Q: What does PBEsol ΔSCF on r2SCAN+rVV10 geometries give for an Al atom (bonded to C and 2 Cl, and to 3 Ru of the surface) of intact adsorbed AlMeCl2 on bare Ru(0001) (coverage 0.99 per nm²) (remark: not checked against measurements; at best metastable, as a reacted form is lower)?
A: The core-level Al 2p3/2 binding-energy shift (relative to Al bonded to C and 2 Cl in gaseous AlMeCl2, after adding the adsorbate-free surface's work function) is -3.21 eV.

Task: estimate the HSE06 result for C on O's site next to Mg on Si's site in α-quartz SiO2 (P3221) (in its lowest form at each charge) (remark: the spin is unsure; the supercell may bias an open shell's anisotropy; not checked against measurements).
Answer: slope of the defect formation energy versus biaxial strain in the (001) plane (tensile positive) for charge state 0 102 meV/%, strain sensitivity of the defect formation energy under [100] uniaxial tensile stress, signed minimum over orientations (q = 0) -70 meV/% and strain derivative of the defect formation energy for uniaxial stress along [100] (tensile strain positive), charge state 0, maximum over defect orientations 158 meV/%